Simulation summary

ZnCuTi (P6₃/mmc) was studied in MACE-MPA-0 (machine-learned potential), where its V/N equals 14.4 Å³/atom.
Within DFT (LDA), In₂AgCuS₄ (I4̄) is found to have a V/N of 21.8 Å³/atom.
Within rMS-RPBEl, Co₃Ta (Pmmn) is found to have a net magnetization of 0.78 Bohr magnetons per atom.
Within MACE-MPA-0 (machine-learned potential), ZnCdSSe (Pmn2₁) is found to have a V/N of 25.0 Å³/atom.
GaMo₂C (R3m) was studied in SCAN+rVV10, where its mean density of states in a window of roughly ±0.2 eV centred on E_F equals 0.473 states/eV per atom and its average electron speed at the Fermi level equals 4.863 10⁵ m/s.
BiSb₃SeTe₅ (Cm) was studied in HSE06+D3(BJ), where its calculated band-gap energy equals 0.39 eV.
Within DFT-r2SCAN, Pb₄Mg₂Se₅Te (P3m1) is found to have a calculated band-gap energy of 1.18 eV.
PdCsBr₃ (C2/m) (ε_biax = +4.5% in the (100) plane, all other strains zero) was studied in r2SCAN+D3(BJ)-ATM, where its lowest zone-center optical phonon frequency (negative if imaginary) equals 19.27 cm^-1, its direction-averaged optical dielectric constant equals 3.325 and its direction-averaged n(0) equals 1.823.
Within DFT-r2SCAN, AuCaAs (Cmcm) is found to have a unit-cell parameter a of 4.416 Å, a cell parameter along the b axis of 7.633 Å, a length of lattice vector c of 7.965 Å, a crystal density of 7.719 g/cc, a mean nearest-neighbour distance of 2.774 Å and a Ca–neighbour distance averaged over the 12 closest atoms of 3.233 Å.
ZnBe₃SeTe₃ (Pm) was studied in MACE-MPA-0 (machine-learned potential), where its heat of formation equals -0.46 eV per atom.
Within GFN1-xTB (tight binding), In₇N₂P₅ (R3m) is found to have a V/N of 23.9 Å³/atom.
Al₃Ga₅Sb₄As₄ (Amm2) (+1.5% strain applied along the [100] axis) was studied in B1WC, where its calculated band-gap energy equals 0.86 eV.
Be2Zn2TeS3 (Cm) was studied in TPSSh, where its calculated smallest direct gap equals 2.829 eV.
ZnPtHfMg (F4̄3m) (biaxially strained by -1.5% in the (001) plane) was studied in DFT-PBEsol, where its lowest zone-center optical phonon frequency (negative if imaginary) equals 98.85 cm^-1.
Within PET-OMat-S (machine-learned potential), V₄MoSc (F4̄3m) (lattice parameters set to ScMoCr₄ values) is found to have a lowest zone-center optical phonon frequency (negative if imaginary) of 162.4 cm^-1.
Within DFT-PBEsol, Ru₂Ge (P6̄2m) is found to have a heat of formation of 0.04 eV per atom.
Within DFT-PBEsol, Ga₆InP₇ (Imm2) (ε_biax = +2.4% in the (001) plane, all other strains zero) is found to have a mean nearest-neighbour distance of 2.403 Å, a smallest first-neighbour distance of gallium of 2.384 Å and a distance from gallium to the furthest atom in its first coordination sphere of 2.412 Å.
Within SOGGA, WNb₃ (Fm3̄m) is found to have a bulk modulus B_0 of 219 GPa.
PbAgSc (F4̄3m) was studied in DFT-PBEsol, where its mean density of states in a window of roughly ±0.2 eV centred on E_F equals 0.165 states/eV per atom, its average electron speed at the Fermi level equals 3.611 10⁵ m/s, its G_Hill equals 32.12 GPa, its Hill-averaged Young's modulus equals 84.60 GPa, its C11 equals 105.3 GPa and its C12 equals 63.00 GPa.
Within DFT-PBEsol, Li₂RbSbBr₆ (R3̄) is found to have a C33 of 18.63 GPa, a C44 of 4.33 GPa, a polycrystalline Poisson's ratio ν (Hill average) of 0.278, a speed of sound (longitudinal, polycrystalline) of 2.484 km/s, a polycrystalline shear wave velocity of 1.377 km/s and a θ_D from elastic constants of 141.8 K.
Within PET-OMat-S (machine-learned potential), CuNiSrSi (P6₃mc) is found to have a G_Hill of 30.98 GPa, a Hill-averaged Young's modulus of 81.03 GPa, a C11 of 165.2 GPa, a C12 of 61.85 GPa, a C13 of 30.49 GPa and a C33 of 92.86 GPa.
Within DFT-r2SCAN, AlGaS₂Se (Cm) (biaxially strained by -0.5% in the (100) plane) (remark: without LO-TO splitting) is found to have a highest Γ-point phonon frequency of 499 cm^-1.
Ga₅P₃Sb₂ (R3m) (+0.8% strain applied along the [112̄0] axis) was studied in DFT-r2SCAN, where its V/N equals 23.6 Å³/atom.
Within r2SCAN+SOC, InZnTiHf (P4mm) (biaxially strained by +1.2% in the (001) plane) is found to have a mean density of states in a window of roughly ±0.2 eV centred on E_F of 0.938 states/eV per atom, an average electron speed at the Fermi level of 2.543 10⁵ m/s, an E_strain of 1.804 meV per atom and a mean in-plane stress σ_∥ (positive = tensile) of 1.151 GPa.